{"formula": "α-AlF₃(011̄2) at its fivefold-coordinated site", "case": "top Al atom (originally bonded to 5 F) carrying 3 CH3COO (the surface has 3 F fewer), 1.92 nm² supercell", "xc": "r2SCAN+rVV10", "remark": "a state may be metastable", "Bader charge of the Al atom [e]": 2.64, "total Bader charge of the ligands [e]": -2.53, "outward displacement of the Al atom [Å]": 0.45, "length of the Al atom's shortest bond to the surface [Å]": 1.75, "number of the Al atom's remaining bonds to the surface": 3}